compound & space group & case & method & remark & HSE06 migration barrier of interstitial Cu along the lowest-energy path [eV] \\
\hline
rhombohedral ZnZrB2O6 & R-3 & ion: Cu, by: interstitial, directions: 1 & HSE06 (on a learned potential's structures, which DFT didn't relax again where its forces were small, with any size correction from that potential's own relaxations, and in HSE06's lattice) & - & 0.85 \\
orthorhombic zinc orthoarsenate & Cmce & ion: Cu, by: interstitial, directions: 1 & HSE06 (on a learned potential's structures, which DFT didn't relax again where its forces were small, with any size correction from that potential's own relaxations, and in HSE06's lattice) & here with no correction for the supercell's size & 1.01 \\